DFT results

RPBE-D3//r²SCAN+rVV10 gives AlMe2(OiPr) adsorbed on hydroxylated β-Ga2O3(010), with 5.8 terminal OH and 5.8 bridging OH per nm² (non-dissociative adsorption, θ = 0.73 nm⁻²) (remark: not checked against measurements; counts from the monomer, though the vapour can be largely dimers; a bond of the surface opens) an adsorption energy (negative if bound) of -1.79 eV.